| Crystal | Case | Method | Remark | Result |
|---|---|---|---|---|
| pristine (101) facet of anatase TiO₂ | surface Ti atom (bonded to 4 O, and to F of the adsorbate; 0.8 Å below the adsorbate-free surface's top heavy atom) beside reacted MoF6 (split into F5Mo (on O and Ti) and F (on Ti)), adsorbate coverage of 0.86 per nm² | r2SCAN ΔSCF on r2SCAN+rVV10 geometries | its lab check passed, but had no case like this; other products may be lower; less sure, as electrons probably drifted into a level that the hole pulls down; less sure for a transition metal in a compound | E_B(Ti 2p3/2) − E_B(substrate Ti 2p3/2) 0.15 eV; screening component of the substrate-referenced titanium 2p3/2 binding-energy shift 0.38 eV |
| Si(100)-(2×1), with one H on each dimer atom | Ti atom (in C6H18N3Ti; bonded to 3 N, and to Si of the surface) of the adsorbed product of the step Si-H* + Ti(NMe2)4 → Si-Ti(NMe2)3* + HNMe2, coverage 0.85 per nm² | PBEsol ΔSCF on r2SCAN+rVV10 geometries | not checked against measurements; the product may have lower forms; less sure for a transition metal in a compound | core-level Ti 2p3/2 binding-energy shift (relative to Ti bonded to 4 N in gaseous Ti(NMe2)4) -0.27 eV |
| bare (001) surface of C54-TiSi₂ | surface Ti atom (bonded to 8 Si, and to Cl of the adsorbate; level with the adsorbate-free surface's top heavy atom; one of 2 alike) beside intact adsorbed SiHCl3, adsorbate coverage of 0.64 per nm² | RPBE ΔSCF on r2SCAN+rVV10 geometries | its lab check passed, but had no case like this; the thin slab distorts; the surface is metastable, as it has a lower form; at best metastable, as a reacted form is lower | E_B(Ti 2p3/2) − E_B(substrate Ti 2p3/2) 0.46 eV |
| bare TiN(100) surface | surface Ti atom (bonded to 5 N, and to Cl of the adsorbate; 0.1 Å below the adsorbate-free surface's top heavy atom; one of 4 alike) beside intact adsorbed SiCl4, adsorbate coverage of 0.86 per nm² | PBEsol ΔSCF on r2SCAN+rVV10 geometries | its lab check passed, but had no case like this; at best metastable, as a reacted form is lower | E_B(Ti 2p3/2) − E_B(substrate Ti 2p3/2) 0.01 eV |
| bare RuAl(110) | Ti atom (bonded to 4 Br, and to Ru of the surface) of intact adsorbed TiBr4, coverage 1.00 per nm² | r2SCAN ΔSCF on r2SCAN+rVV10 geometries | not checked against measurements; partly dissociated, with a bond stretched by over 18%; at best metastable, as a reacted form is lower; less sure for a transition metal in a compound | Ti 2p3/2 chemical shift from titanium bonded to 4 Br in the free TiBr₄ molecule, vacuum-referenced by adding the adsorbate-free surface's work function -4.76 eV; initial-state component of the Ti 2p3/2 XPS chemical shift with respect to Ti coordinated by 4 Br in gaseous TiBr₄, after addition of the adsorbate-free substrate's work function -1.71 eV; relaxation contribution to the Ti 2p3/2 chemical shift relative to Ti bonded to 4 Br in the free TiBr₄ molecule, after addition of the adsorbate-free substrate's work function -3.05 eV |
| amorphous Al2O3 with 7.2 OH per nm² | Ti atom (bonded to 4 F, and to 3 O of the surface) of intact adsorbed TiF4, coverage 0.90 per nm² | PBEsol ΔSCF on r2SCAN+rVV10 geometries | not checked against measurements; one small patch, and a learned potential made the glass; the surface is metastable, as it has a lower form; partly dissociated, with a bond stretched by over 18%; a bond of the surface opens; less sure, as electrons probably drifted into a level that the hole pulls down; less sure for a transition metal in a compound | Ti 2p3/2 CLS relative to Ti coordinated to 4 F in an isolated TiF₄ molecule -3.34 eV |